Simulation summary

1. single Ar atom on a pristine freestanding 1H-WSe₂ monolayer: RPBE-D3(0) on r²SCAN+rVV10 geometries (remark: r2SCAN+rVV10 missed its lab check on the few such cases measured; bonds of the sheet break open; new bonds form within the sheet; assumes that the spin changes freely; partly strain, at r2SCAN+rVV10's lattice constant) activation barrier Ea for the physisorbed species to penetrate the sheet 10.53 eV, activation energy Ea from the in-pore minimum to the highest point of the crossing path 0.024 eV